First-principles data

DFT (PBEsol) run on Zr2TiNi in P4mm, tetragonal, (110) face, 6.5 Å slab finished: workfunction = 3.8 eV
AM05 run on Ca2YAu2AgIn3 in Cm, monoclinic, substitutional hafnium on the calcium site, substituted fraction x = 1/6 (remark: doubtful: it includes the strain energy of another functional's geometry) finished: substitution energy E_sub = 0.8 eV
HSE06 hybrid DFT run on Ir3Rh2 in I4/mmm, tetragonal, (110) face, 7.6 Å slab (remark: doubtful: it includes the strain energy of another functional's geometry) finished: surface energy σ = 3.2 J/m2
r2SCAN meta-GGA run on Co2FeAl in Fm-3m, Ag substituting for Co, 12.5% Ag (remark: doubtful) finished: spin polarization P close to the Fermi level = 5.64 %
HSE06 hybrid DFT run on Ta6VFe in I4/mmm, tetragonal, (100) face, 4.5 Å slab finished: workfunction = 4.6 eV
GW (G0W0 from r2SCAN) run on CsBH4 in F-43m, (001) surface, 10.8 Å film (remark: doubtful) finished: calculated lowest direct band-gap energy E_dir = 8.913 eV
DFT (PBEsol) run on Hf3Zr3GaBi2 in P-62m finished: volume = 22 A^3/atom
DFT (PBEsol) run on MgCd5Te6 in P-4m2, tetragonal, substitutional arsenic on the tellurium site (site 1 of 3), substituted fraction x = 1/12 (remark: doubtful) finished: net μ_spin per cell = 0.407 μ_B, highest spin magnetic moment among all atomic sites = 0.110 μ_B
HSE12 run on Sn2Ge2AsO7 in Cm, monoclinic, well-separated dopants finished: calculated largest Eg near the Fermi energy = 1.271 eV, calculated E_LUMO − E_HOMO = 1.271 eV, net μ_spin per cell = 2 μ_B, highest spin magnetic moment among all atomic sites = 0.485 μ_B
DFT (PBEsol) run on scheelite-type CsTcO4 in I41/a, (001) surface, 13.9 Å film finished: surface energy σ = 0.1 J/m2
r2SCAN+D3(BJ) run on Rb4AuICl2 in P2/m, monoclinic, substitutional sulfur on the chlorine site (site 2 of 2), substituted fraction x = 1/8 finished: net μ_spin per cell = 1 μ_B, highest spin magnetic moment among all atomic sites = 0.879 μ_B
r2SCAN meta-GGA run on Sn6Ge5Si in P3m1, trigonal, substitutional aluminum on the germanium site (site 2 of 5), substituted fraction x = 1/15 finished: substitution energy E_sub = -0.4 eV